SiHCH3 adsorbed on Ru/Si-terminated CsCl-type RuSi(110)
functional: rev-vdW-DF2
net atoms-in-molecules (AIM) charge of the adsorbate: 0.35 e
ΔΦ upon adsorption (1 adsorbate per 0.97 nm²): -0.75 eV
largest harmonic frequency of the adsorbed species: 3040 cm-1

β-Si3N4(0001) with 6.0 NH2 and 6.0 NH per nm², band of the Mo-N stretch of NH2 bonded to Mo (one mode per cell) at the reacting site after the step N-MoF5* + NH3 → N-MoF4(NH2)* + HF (earlier: MoF6 binds at N-H and loses F as HF; one surface proton had also moved), 1.5 nm² cell
functional: rev-vdW-DF2
remark: not checked against measurements; the product may have lower forms; less sure, as it couples to atoms that were held
IR intensity per cell with the field normal to the surface: 56 km/mol

clean (110)-oriented RuAl surface, Cl atom (bonded to Ta, and to Ru of the surface; one of 4 alike) of intact adsorbed TaCl5, coverage 1.00 per nm²
functional: r²SCAN ΔSCF on r²SCAN+rVV10 geometries
remark: its lab check passed, but had no case like this; at best metastable, as a reacted form is lower
Cl 2p3/2 binding energy (referenced to the Fermi level, calibrated to one measured line): 198.75 eV

CHCHO on the (0001) surface of ruthenium
functional: RPBE//rev-vdW-DF2
remark: the same calculation in rev-vdW-DF2 missed its lab check
ΔEf (vs. CH4(g), H2O(g), H2(g)): 2.82 eV

the reaction TiCpCl3* + SiH3* → TiCpCl2* + SiH3Cl* on Si-terminated C54-TiSi2(111)
functional: harmonic transition-state theory on r²SCAN+rVV10//rev-vdW-DF2
remark: the same calculation in rev-vdW-DF2 missed its lab check on barriers; only an estimate, as no saddle converged
log10 of the forward rate constant in s⁻¹ at 200 °C, per site at unit coverages: 7.2
log10 of the forward rate constant in s⁻¹ at 300 °C, per site at unit coverages: 8.0
log10 of the forward rate constant in s⁻¹ at 400 °C, per site at unit coverages: 8.5

amorphous oxide of Ga and Zn in the atomic ratio 5:1, O atom (bonded to 3 Ga; 3.10 Å from the defect) at interstitial H (charge +1; as a hydroxyl; nearest metals Ga at 2.3 Å, Ga at 2.4 Å, Zn at 2.4 Å, Ga at 2.7 Å and Ga at 2.8 Å)
functional: HSE06 on r²SCAN geometries
remark: such values missed their lab check; a learned potential made the glass
¹⁷O quadrupolar coupling constant C_Q: 5.18 MHz

a 3-atom Rh cluster on bare α-Al2O3(0001), lowest heaped or upright form
functional: r²SCAN+rVV10
shortest Rh-Rh distance in the cluster: 2.32 Å
shortest adsorbate–O(surface) distance: 2.09 Å
cluster net charge from Bader analysis: -0.18 e
net spin magnetisation of the cluster by Hirshfeld partitioning: 2.9 μ_B
cluster–support adhesion energy, E_adh (gas-phase cluster fixed in the adsorbed geometry as reference, positive for binding): 3.47 eV

ZrO2 in the polar orthorhombic Pca2_1 structure with Al replacing 3.12% and Sc replacing 3.12% of the cations, charge-balanced by vacancies on 1.56% of the O sites, stress-free, one quasi-random Zr30AlScO63 cell
functional: r²SCAN+rVV10
average Bader charge of Al: 2.59 e
average Bader charge of Zr: 2.69 e
average Bader charge of Sc: 2.13 e
average Bader charge of O: -1.35 e

second transition state in the aqueous oxidation of the Si-Si bond of SiH(SiH3)2-SiH3 (a cluster model of silicon) by H2O2, 3 further explicit waters, etchant at 1 mol/L, multistep oxidation; at this point: Si-O forms, Si-Si breaks, O-O breaks and H transfer
functional: B3LYP-D4/C-PCM
distance between the central Si and the leaving Si: 2.452 Å
imaginary frequency (absolute value): 510 cm-1
length of the partially formed Si-O bond: 2.576 Å
bond angle between the attacking and departing groups: 43 °

MoCl5 adsorbate on a clean CoSi2(111) substrate ending in a Si/Co/Si trilayer, coverage 0.91 per nm², reacted: split into MoCl3 (on Co and Si), Cl (on Co and Si) and Cl (on Si), 2 Mo-Cl bonds opened
functional: r²SCAN+rVV10
remark: not checked against measurements; other products may be lower
reaction energy for chemisorption from the gas, with reaction at the surface (negative = exothermic): -5.16 eV

Si0.5Ge0.5(100)-(2×1), with one Cl on each dimer atom, after replacing 3.3 Cl per nm² by F, 1.23 nm² cell
functional: r²SCAN+rVV10
remark: from a provisional projection; one random arrangement of the alloy
average ICOHP of the F-Si bonds for added F coordinated to 1 Si: -8.32 eV
⟨ICOBI⟩(F–Si), added F, CN_Si = 1: 0.69

polar Pca2₁ phase of HfO2 with 6.25 cat.% Gd and 6.25 cat.% Nb, stress-free, one quasi-random Hf28Gd2Nb2O64 cell, uniform polarization reversal with oxygen crossing the cation planes, through Pbcm
functional: PBEsol
remark: the same calculation in r2SCAN+rVV10 missed its lab check; real films switch at far lower fields
intrinsic switching field from the maximum slope of the energy path, forward: 18.2 MV/cm
Ec,int from the path's maximum slope, backward direction: 17.7 MV/cm

amorphous silicon oxycarbide with 9% C and no H (modelled as Si42C10O64), one CH4 molecule
functional: transition-state theory on rev-vdW-DF2 on r²SCAN+rVV10 geometries
remark: not checked against measurements; the glass is a bond-switching model; may hold only below about 10^5 Pa; uncertain by an order of magnitude or more; a real film may be far more permeable
common logarithm of the infinite-dilution permeability in mol m⁻¹ s⁻¹ Pa⁻¹ at T = 25 °C (median of 5 supercells): -40.3

oxidation by aqueous peracetic acid (PAA) of the Si-H bond in silicon modeled as a Si(SiH3)(OH)2-H cluster, 3 further explicit waters, etchant at 1 mol/L, multistep oxidation
functional: LC-ωPBE-D3(BJ)/SMD//B3LYP-D4
remark: this method missed its lab check
ΔG‡ at 25 °C (maximum rise in G from the reactants or any prior minimum): 120.2 kJ/mol
common logarithm of the transition-state theory (TST) rate per bond per second in 1 molar etchant at 25 °C: -8.3

XeF2 on the (101) surface of α-cristobalite SiO2 carrying 4.9 Si–CH3 groups per nm², coverage 0.61 per nm², intact
functional: r²SCAN+rVV10
remark: at best metastable, as a reacted form is lower in r2SCAN+rVV10
min. nonbonded d(Xe···O), Xe in adsorbate, O in surface: 3.43 Å
largest change in Xe-F bond length on adsorption: 0.010 Å

bare W(110) versus amorphous Si3N4 with 4.3 NH2 and 4.3 NH per nm², initial uptake of HfCl4 after the inhibitor benzotriazole (100 Pa; a full layer wherever it stays), precursor at 10 Pa
functional: transition-state theory on rev-vdW-DF2//r²SCAN+rVV10 (no better than guessing on published processes)
remark: this method missed its lab check on sticking probabilities; first steps on ideal surfaces, not a film's selectivity; one patch of a glass that a learned potential made; the limits are for a further step that takes 1 s or no time; the slab has a lower form; this approach missed its lab check on selectivity; uptake on Si3N4 is rough; uptake on W(110) may be too high
lower bound on log10(r_uptake on W(110) / r_uptake on Si3N4) at 250 °C: 17.5
lower bound on log10(r_uptake on W(110) / r_uptake on Si3N4) at 350 °C: 12.8
upper bound for the uptake rate on W(110) relative to that on Si3N4, as log10, at 250 °C: 20.1
upper bound for the uptake rate on W(110) relative to that on Si3N4, as log10, at 350 °C: 17.7